First-principles data

[M06-SX] LiScTe2 (Pmma) (remark: doubtful: it includes the strain energy of another functional's geometry): energy per atom referenced to the P-3m1 atomic arrangement = 71.74 meV/atom
[rev-vdW-DF2] MnFe (P-6m2), P-6m2 configuration, 56% heteroatomic pairs (remark: doubtful: it includes the strain energy of another functional's geometry): energy per atom referenced to the P-3m1 atomic arrangement = 9.791 meV/atom
[DFT (LDA)] Pd2AuCuSn4 (P312) (remark: doubtful: it includes the strain energy of another functional's geometry): energy per atom referenced to the P-3m1 atomic arrangement = 13.31 meV/atom
[DFT-HSE06] Zr3TaC2 (Pm) (remark: doubtful: it includes the strain energy of another functional's geometry): energy per atom referenced to the P-3m1 atomic arrangement = -0.373 meV/atom